Computed values

| compound | space group | case | theory | result |
|---|---|---|---|---|
| Ba$_{6}$Mg$_{7}$ | R$\bar{3}$m, #166 | V$_{\mathrm{Mg}}^{0}$ (6-fold site), supercell of 26 atoms, under magnesium-rich conditions | GGA-PBEsol | formation energy 1.11 eV |
| β1-Cu3Al | Fm-3m | Cr substituting for Al, 1 in 8 | r2SCAN+rVV10 | density of states within about 0.4 eV of the Fermi level 0.264 states/eV per atom; spin polarisation near the Fermi level -1.00 %; net spin moment of the cell 4.017 μB; largest spin moment on one atom 3.518 μB |
| Co$_{2}$Pt$_{2}$Ni$_{3}$ | C2/m, #12 | (100) slab, t$_{film}$ = 4.0 Å | PBEsol+SOC | work function 4.91 eV |
| K$_{5}$AuO$_{2}$Te | P4/mmm, #123 | - | PBEsol+D3(BJ) | electron effective mass 0.91 electron masses |